Calculated properties

r2SCAN run on Ba5Sn2O9 in C2, No. 5 finished: cell volume per atom = 17.1 A^3/atom